Calculated properties

compound & symmetry & functional & bulk modulus B [GPa] \\
\hline
Hf$_2$GeSiTe$_2$ & P$\bar{4}$m2, #115 & r²SCAN & 41 \\